Computed values

compound, system, method, remark, result
a-SiO2 terminated by OH at an areal density of 4.1 nm⁻², "band of the Si-O stretch of OH bonded to Si (mixed with the motion of the slab's own bonds; 3 modes per cell), 1.5 nm² cell", r2SCAN+rVV10, "not checked against measurements; one small patch, and a learned potential made the glass", absolute IR intensity A per cell (E-field perpendicular to the surface) 50 km/mol
"Si(100)-(2×1), with one H on each dimer atom", "band of the rock of CH2 bonded to C and Si (mixed with the rock of CH2 bonded to two C; one mode per cell) at the reacting site after the step Si-H* + Si(nPr)Cl3 → Si-Si(nPr)Cl2* + HCl, 1.2 nm² cell", PBEsol, not checked against measurements; the product may have lower forms, absolute IR intensity A per cell (E-field perpendicular to the surface) 15 km/mol
"zinc-blende ZnS(110) with 1 ML of H2S (one per surface Zn), one-third dissociated into SH and H", "band of the S-H stretch of SH2 bonded to Zn (the 6th highest in wavenumber of 6 such; one mode per cell), 1.2 nm² cell", PBEsol, not checked against measurements, absolute IR intensity A per cell (E-field perpendicular to the surface) 0.6 km/mol
AlN(10-10) with 1 ML NH2 atop surface Al and 1 ML H atop surface N (one per site), "band of the bend of NH bonded to three Al (the 3rd highest in wavenumber of 3 such; 2 modes per cell) at the reacting site after the step N-H* + HfCl4 → N-HfCl3* + HCl, 0.9 nm² cell", r2SCAN+rVV10, not checked against measurements; noisy force constants; the product may have lower forms, absolute IR intensity A per cell (E-field perpendicular to the surface) 6.6 km/mol
hydroxylated m-HfO2(-111) (2.3 terminal OH and 2.3 μ-OH per nm²), "band of the skeletal bend at C bonded to C and two O (mixed with the skeletal bend at Hf bonded to seven O; symmetric C-F stretch of CF bonded to C and two F; the higher in wavenumber of 2 such; one mode per cell) at the reacting site after the step OH* + CF3COOH → O2CCF3* + H2O, 1.3 nm² cell", rev-vdW-DF2, not checked against measurements; the product may have lower forms, absolute IR intensity A per cell (E-field perpendicular to the surface) 16 km/mol
H-covered Ge(001)-2×1, "band of the bend of GeH bonded to two Ge (mixed with the bend of H bonded to two Ge; the lower in wavenumber of 2 such; one mode per cell) at the reacting site after the step H* + H* → H2(g) (with both atoms from the first of two neighbouring top atoms that aren't dimerised (GeH-H and GeH-H); each site atom also has an outer H), 2.6 nm² cell", PBEsol, "not checked against measurements; the product may have lower forms; rough, from few k-points", IR band intensity per simulation cell (sum over both field directions parallel to the surface) 130 km/mol
(0001)-oriented β-Si3N4 with 6.0 NH2 and 6.0 NH surface species per nm², "band of the symmetric Hf-O stretch of O bonded to C and Hf (one mode per cell) at the reacting site after the step N-H* + Hf(OMe)4 → N-Hf(OMe)3* + MeOH, 1.5 nm² cell", PBEsol, "not checked against measurements; the product may have lower forms; less sure, as it couples to atoms that were held", absolute IR intensity A per cell (E-field perpendicular to the surface) 12 km/mol
"TiN(111), with a full layer of NH in the places of the next N", "band of the skeletal bend at NH bonded to three Ti (mixed with the antisymmetric Ti-N stretch of NH bonded to three Ti; Ti-N stretch of NH bonded to three Ti; 21 modes per cell), 0.9 nm² cell", r2SCAN+rVV10, "not checked against measurements; an idealized termination; less sure, as it couples to atoms that were held", absolute IR intensity A per cell (E-field perpendicular to the surface) 0.0 km/mol